Computed values

At the r2SCAN+SOC level, the (001) surface of ZrPtGa2 [Pnma] (4.9 Å film) shows an average DOS within approximately ±0.2 eV of the Fermi level of 0.505 states/eV per atom.
According to HSE12s, the (10-11) face of Mo5Ta2 [R-3m, no. 166] (3.8 Å thick) has a calculated band gap E_g of 0.00 eV.
At the r²SCAN level, the (110) face of Sn3Te [P4/mmm, no. 123] (12.3 Å thick) (remark: doubtful) shows an average DOS within approximately ±0.2 eV of the Fermi level of 0.441 states/eV per atom.
At the r²SCAN level, the (100) face of Co3Mn [I4/mmm, no. 139] (8.6 Å thick) shows a net spin moment of 2.22 μ_B/atom.
According to r²SCAN, ordered Ba0.5Ca1.5LaNbO6 [Pm, no. 6] has a volume of 14.8 Å³/atom.
At the MVS level, the (100) face of FePt2V [Pmmn, no. 59] (4.3 Å thick) (remark: doubtful) shows an average DOS within approximately ±0.2 eV of the Fermi level of 0.846 states/eV per atom, a DOS spin polarization near E_F of -48.51 % and a largest local magnetic moment (spin contribution) of 3.201 μB.
At the PET-OMat-S (machine-learned potential) level, Al6C5NTi12 [P-31m, no. 162] shows a ΔE_f of -0.82 eV/atom.
At the r²SCAN level, the (10-10) face of Ge2Pd3SiTi3 [P-62m, no. 189] (22.6 Å thick) shows a surface energy σ of 2.10 J/m2.
According to HSE06, a neutral Cu interstitial in CsKZn2As2 [P-3m1] (24-atom cell, from the pure elements) (remark: doubtful: it includes the strain energy of another functional's geometry) has an energy of formation of 1.96 eV.
According to HSE06, a neutral Zr vacancy (site 1 of 2) in Zr2O [P312] (36-atom cell, Zr-rich) (remark: doubtful: it includes the strain energy of another functional's geometry) has an energy of formation of 2.57 eV.
At the GAM level, Bi substituting for Al in Pt3Al [P4/mbm] (1 in 8) (remark: doubtful: it includes the strain energy of another functional's geometry) shows a ΔE_sub of 1.93 eV.
According to SG4, a neutral Sn vacancy (site 4 of 4) in Au3Cu5Sn8 [P-3m1, no. 164] (48-atom cell, chemical potentials of the pure elements) (remark: doubtful: it includes the strain energy of another functional's geometry) has an energy of formation of 1.82 eV.
At the r²SCAN level, As incorporated on the N sublattice (site 1 of 3) in AlGa2N3 [P-4m2, no. 115] (1 in every 24 substituted) shows a cell length a of 3.193 Å, a c of 13.44 Å, an average distance from the dopant site to its 4 nearest neighbors of 2.235 Å and a change in cell volume per atom of 3.280 %.
At the HSE06 level, the (100) face of BiIn3Te4 [I4/mmm, no. 139] (15.6 Å thick) shows a work function φ of 4.32 eV.
According to LDA, Hf2Ti2Te5SSe2 [P1] (remark: doubtful: it includes the strain energy of another functional's geometry) has a mixing energy relative to HfTiS3Se and HfTiTe3Se in the Cm structure of 15.69 meV/atom.
According to HSE06, the (100) face of Cs2F4V [I4/mmm, no. 139] (8.5 Å thick) (remark: not the ground state) has a largest local magnetic moment (spin contribution) of 2.436 μB.